DFT results

Within scalar-relativistic LDA, an isolated pair of neutral Mg and W atoms (lowest electronic state found, head-on collision, by centre-of-mass energy) (remark: not checked against measurements; lacks spin-orbit coupling, which matters here) is found to have a distance of closest approach (at 1 eV) of 2.056 Å, a distance of closest approach (at 3 eV) of 1.891 Å, a distance of closest approach (at 10 eV) of 1.588 Å, a distance of closest approach (at 30 eV) of 1.297 Å and a distance of closest approach (at 100 eV) of 1.013 Å.
Within scalar-relativistic r2SCAN, the Ti–Y pair (neutral atoms, isolated) (lowest state found, impact parameter b = 0, vs. Ecm) (remark: not checked against measurements; r2SCAN's free Ti atom has a configuration that isn't the lowest in CCSD(T)) is found to have a distance of closest approach (at 1 eV) of 1.845 Å, a distance of closest approach (at 3 eV) of 1.724 Å, a distance of closest approach (at 10 eV) of 1.535 Å, a distance of closest approach (at 30 eV) of 1.314 Å, a distance of closest approach (at 100 eV) of 1.046 Å and a distance of closest approach (at 300 eV) of 0.810 Å.
the As–Tc pair (neutral atoms, isolated) (lowest state found, impact parameter b = 0, vs. Ecm) was studied in scalar-relativistic CCSD(T) (remark: not checked against measurements), where its distance of closest approach (at 1 eV) equals 1.788 Å, its distance of closest approach (at 3 eV) equals 1.712 Å, its distance of closest approach (at 10 eV) equals 1.564 Å, its distance of closest approach (at 30 eV) equals 1.365 Å, its distance of closest approach (at 300 eV) equals 0.862 Å and its distance of closest approach (at 1000 eV) equals 0.623 Å.
Within scalar-relativistic LDA, a single gas-phase pair of neutral Br atoms (lowest state found, impact parameter b = 0, vs. Ecm) (remark: not checked against measurements) is found to have a distance of closest approach (at 1000 eV) of 0.615 Å and a distance of closest approach (at 3000 eV) of 0.4303 Å.
Within scalar-relativistic PBE0, an isolated pair of neutral Cr and Hf atoms (lowest electronic state found, head-on collision, by centre-of-mass energy) (remark: not checked against measurements; lacks spin-orbit coupling, which matters here) is found to have a distance of closest approach (at 1 eV) of 1.778 Å, a distance of closest approach (at 3 eV) of 1.650 Å, a distance of closest approach (at 10 eV) of 1.462 Å, a distance of closest approach (at 30 eV) of 1.265 Å and a distance of closest approach (at 100 eV) of 1.035 Å.
the Li–In pair (neutral atoms, isolated) (lowest state found, impact parameter b = 0, vs. Ecm) was studied in scalar-relativistic MP2 (remark: not checked against measurements), where its distance of closest approach (at 1 eV) equals 1.919 Å, its distance of closest approach (at 3 eV) equals 1.655 Å, its distance of closest approach (at 10 eV) equals 1.315 Å, its distance of closest approach (at 30 eV) equals 1.023 Å, its distance of closest approach (at 100 eV) equals 0.749 Å and its distance of closest approach (at 300 eV) equals 0.519 Å.
an isolated pair of neutral Ti and In atoms (lowest electronic state found, head-on collision, by centre-of-mass energy) was studied in scalar-relativistic Hartree-Fock (remark: not checked against measurements), where its distance of closest approach (at 1000 eV) equals 0.606 Å and its distance of closest approach (at 3000 eV) equals 0.4182 Å.
the Ge–Xe pair (neutral atoms, isolated) (lowest state found, impact parameter b = 0, vs. Ecm) was studied in scalar-relativistic LDA (remark: not checked against measurements), where its distance of closest approach (at 1000 eV) equals 0.663 Å and its distance of closest approach (at 3000 eV) equals 0.4688 Å.